DFT results

1. PbMnBr4 (P2/m), two-dimensional structure, 1 layer thick: HLE16 calculated electronic band gap 3.2 eV
2. FrK2H3 (P-3m1), (11-20) surface, 8.3 Å film: DFT-PBEsol calculated electronic band gap 2.3 eV
3. Be2Ge2PSbAs2 (P1): hybrid DFT (HSE06) calculated electronic band gap 0.4 eV
4. Ra2Si (Fm-3m): DFT-PBEsol calculated electronic band gap 0.0 eV
5. La3RuSn, thin film exposing the (010) face, thickness ≈ 7 Å, indices referred to the ordered cell, Lu substituted for the outermost La: DFT-PBEsol calculated electronic band gap 0.0 eV
6. Ti5ZnSb2(100) (I4/mcm), slab thickness = 10.4 Å: SOGGA calculated electronic band gap 0.0 eV
7. HfAu4 (Fmmm): hybrid DFT (HSE06) calculated electronic band gap 0.0 eV
8. In2Al2P3As(11-20) (P3m1), slab thickness = 4.0 Å: sX-LDA calculated electronic band gap 2.4 eV
9. HfTiPd2Ge4 (P4mm): PBEsol+DMFT calculated electronic band gap 0.0 eV
10. WPd2Ag(110) (P4/mmm), slab thickness = 7.9 Å: hybrid DFT (HSE06) calculated electronic band gap 0.0 eV
11. Au2SnSb (R3m), (11-20) surface, 10.3 Å film: HISS+SOC calculated electronic band gap 0.0 eV
12. Mg2Zn3S4Te (R3m): hybrid DFT (HSE06) calculated electronic band gap 1.1 eV